DFT results

1. In3Sn in Cmmm, +1.5% biaxial strain in the (010) plane, other dimensions held: revPBE density of states within about 0.2 eV of the Fermi level 0.482 states/eV per atom, mean Fermi velocity 9.462 10⁵ m/s
2. TaMoN2 in #156, uniaxially strained by -1% along [0001]: r2SCAN density of states within about 0.2 eV of the Fermi level 0.308 states/eV per atom
3. HfZr2Se6 in #71: PBEsol (remark: doubtful) density of states within about 0.2 eV of the Fermi level 0.394 states/eV per atom
4. Sn4Ge3 in #12: PBEsol density of states within about 0.2 eV of the Fermi level 0.470 states/eV per atom
5. Ga2TeSe in #8, +1.5% [100]/[010] shear strain: LDA density of states within about 0.2 eV of the Fermi level 0.018 states/eV per atom, energy relative to the unstrained cell 0.443 meV/atom, shear stress 0.360 GPa
6. Ba2HgCuO4 in P4/mmm, +1.6% biaxial strain in the (100) plane: PBEsol density of states within about 0.2 eV of the Fermi level 0.090 states/eV per atom, energy relative to the unstrained cell 3.347 meV/atom, mean in-plane stress, positive in tension 2.011 GPa
7. PtPd3Ge2Si2 in Pm: optB88-vdW density of states within about 0.2 eV of the Fermi level 0.260 states/eV per atom
8. NiAl in R-3m, started as CuPt type: PBE density of states within about 0.2 eV of the Fermi level 0.402 states/eV per atom, mean Fermi velocity 6.262 10⁵ m/s, shear modulus (Hill average) 60.93 GPa, Young's modulus (Hill average) 160.0 GPa, elastic constant C11 218.6 GPa, elastic constant C12 98.66 GPa [measured: NiAl (B2, Pm-3m): shear modulus 71.5 GPa (298 K), Young's modulus 206 GPa]
9. BaSnNb2O6 in P4/mmm, -3% biaxial strain in the (001) plane, other dimensions held: PBEsol density of states within about 0.2 eV of the Fermi level 0.283 states/eV per atom, mean in-plane stress, positive in tension -16.87 GPa
10. GeSi3 in #166: revTPSS density of states within about 0.2 eV of the Fermi level 0.442 states/eV per atom, mean Fermi velocity 8.488 10⁵ m/s
11. millerite (NiS) in #160: RPBE density of states within about 0.2 eV of the Fermi level 0.466 states/eV per atom
12. PtIrGeSi in #6, with the lattice vectors of PtNiGeSi: PBE density of states within about 0.2 eV of the Fermi level 0.176 states/eV per atom
13. NiSbTe4 in #10, biaxial ε_∥ = +1.6%, (010) plane: LDA (VWN) density of states within about 0.2 eV of the Fermi level 0.594 states/eV per atom
14. SrEu3O4 in #221, with the lattice vectors of BaEu3O4: PBE density of states within about 0.2 eV of the Fermi level 0.525 states/eV per atom, spin polarisation near the Fermi level 90.20 %, shear modulus (Hill average) 51.58 GPa, Young's modulus (Hill average) 123.3 GPa, elastic constant C11 130.3 GPa, elastic constant C12 35.95 GPa
15. BaEuNi4P4 in #12, +2.4% (100) biaxial strain, out-of-plane dimension fixed: PBEsol (remark: doubtful) density of states within about 0.2 eV of the Fermi level 0.874 states/eV per atom, spin polarisation near the Fermi level 19.79 %
16. Zn3Mn in #221: LDA (remark: not the ground state) density of states within about 0.2 eV of the Fermi level 0.495 states/eV per atom, mean Fermi velocity 3.956 10⁵ m/s, spin polarisation near the Fermi level 13.87 %, largest spin moment on one atom 1.886 μB [measured: Zn3Mn (α): ordered moment 2.5 μB (for Mn, neutron diffraction)]
17. WGe in #187: PBE density of states within about 0.2 eV of the Fermi level 0.295 states/eV per atom, mean Fermi velocity 4.824 10⁵ m/s
18. CuNi2AgAl4 in P4/mmm: PW91 density of states within about 0.2 eV of the Fermi level 0.224 states/eV per atom
19. HfTi2NiSi4 in #6, uniaxially strained by -0.5% along [001]: PBE density of states within about 0.2 eV of the Fermi level 0.505 states/eV per atom
20. Pt2Pd2GeSi3 in #6: MS2 density of states within about 0.2 eV of the Fermi level 0.261 states/eV per atom
21. WGeSi in #107, biaxial ε_∥ = -3%, (001) plane: PBE density of states within about 0.2 eV of the Fermi level 0.214 states/eV per atom, mean Fermi velocity 4.949 10⁵ m/s, energy relative to the unstrained cell 39.69 meV/atom, mean in-plane stress, positive in tension -15.15 GPa
22. Ti2CoAl in #123: PW91 density of states within about 0.2 eV of the Fermi level 1.221 states/eV per atom, mean Fermi velocity 2.536 10⁵ m/s
23. V in #229: PBEsol density of states within about 0.2 eV of the Fermi level 1.725 states/eV per atom, mean Fermi velocity 4.037 10⁵ m/s, shear modulus (Hill average) 41.76 GPa, Young's modulus (Hill average) 117.0 GPa, elastic constant C11 291.8 GPa, elastic constant C12 149.4 GPa [measured: shear modulus 46.9 GPa (293 K, isotropic aggregate), Young's modulus 131 GPa (bcc, average modulus), C11 227.9 GPa (single crystal, 293 K, ultrasonic), C12 120 GPa (single crystal, 298 K)]
24. Fe3MnPtNi in #99: PBEsol (remark: doubtful) density of states within about 0.2 eV of the Fermi level 0.886 states/eV per atom, spin polarisation near the Fermi level -2.84 %, largest spin moment on one atom 2.621 μB
25. alpha-Ta, uniaxially strained by +2.4% along [110]: MS2 density of states within about 0.2 eV of the Fermi level 1.359 states/eV per atom, mean Fermi velocity 5.822 10⁵ m/s
26. L21 NbRu2Al: PBEsol density of states within about 0.2 eV of the Fermi level 0.075 states/eV per atom
27. Si2CGe in #156: LDA+SOC density of states within about 0.2 eV of the Fermi level 0.247 states/eV per atom
28. RuRh in #5: LDA density of states within about 0.2 eV of the Fermi level 0.962 states/eV per atom
29. BaTi2Sb2S in #123: WC density of states within about 0.2 eV of the Fermi level 0.954 states/eV per atom, spin polarisation near the Fermi level 22.46 %, largest spin moment on one atom 0.534 μB
30. RuCoB in Fmmm, on the lattice of FeCoB: LDA density of states within about 0.2 eV of the Fermi level 1.142 states/eV per atom, spin polarisation near the Fermi level -16.69 %, largest spin moment on one atom 0.675 μB
31. CuAl7 in C2/m, at 6 GPa: PBEsol density of states within about 0.2 eV of the Fermi level 0.360 states/eV per atom
32. gamma′-TiCo3: PW91 (remark: doubtful) density of states within about 0.2 eV of the Fermi level 1.021 states/eV per atom, mean Fermi velocity 2.630 10⁵ m/s, spin polarisation near the Fermi level -75.32 %, largest spin moment on one atom 1.093 μB